When a film with its surfaces parallel to the (010) planes of AuHfN (about 10 Å thick (on the ordered crystal's own axes), with Cu for the outermost Au) is calculated with GGA-PBEsol, the work function is 3.57 eV.

We ran HSE06 on SiU (#62) and found that its calculated E$_g$ is 0.00 eV.

We ran GGA-PBEsol on V3Au2 (I4/mmm) and found that its average volume per atom is 14.5 Å^3/atom.

When As at the Ge position (7-fold site) in Ge$_2$Pt$_3$ (#63) (1 in 12) is calculated with HSE06 (remark: doubtful: it includes the strain energy of another functional's geometry), the ΔE$_{sub}$ is 0.52 eV.

We ran r2SCAN+D3(BJ) on Si substituting for B in CaB2N4H16 (C2/m) (1 in 6) and found that its total spin moment per cell is 1 Bohr magnetons and its maximum atom-resolved spin moment is 0.073 Bohr magnetons.

We ran BEEF-vdW on a neutral Pt vacancy (site 3 of 3) in Sc2Pt8As (P4/mmm) (33-atom cell, from the pure elements) (remark: doubtful: it includes the strain energy of another functional's geometry) and found that its ΔE$_f$ is 0.90 eV.

When Cu$_4$GaPd$_7$ (10$\bar{1}$0) (#164) (11.0 Å film) is calculated with HISS, the work function is 4.71 eV.

When Be$_2$SeTe (110) (#122) (11.4 Å film) is calculated with HSE03, the electron affinity (EA) is 3.43 eV.

We ran r²SCAN on BaGaInPd (11$\bar{2}$0) (#160) (6.7 Å film) and found that its E$_{surf}$ is 0.67 J m-2.

When the neutral Nb self-interstitial in Ba$_5$LiNb$_4$O$_{15}$ (#166) (25-atom cell) is calculated with r2SCAN+rVV10, the D(E) averaged from about 0.4 eV below to about 0.4 eV above E$_F$ is 0.276 states/eV per atom.

We ran r2SCAN+SOC on YScIn2N4 (P4mm) (remark: doubtful: it includes the strain energy of another functional's geometry) and found that its E$_{form}$ is -0.97 eV per atom.

We ran r²SCAN on Fe$_5$Pd$_7$ (100) (#12) (6.6 Å film) and found that its net spin moment is 1.55 μB per atom.